Simulation summary

Compound & Case & Method & Bond order (Wiberg) of the Ga–Sb linkage to the departing fragment & IAO atomic charge at the Ga centre [e] & Leaving Sb atom charge (IAO) [e] \\
\hline
intermediate 2 for Br2 oxidation of the Ga-Sb bond of Ga(OH)2(H2O)-SbH2 (GaSb cluster model) in aqueous solution & 3 further explicit waters, etchant at 1 mol/L, multistep oxidation; at this point: with the bond whole and no new group other than water on the metal after the oxidant has split & ωB97M-V/SMD//B3LYP-D4 & 0.62 & 1.20 & 0.79 \\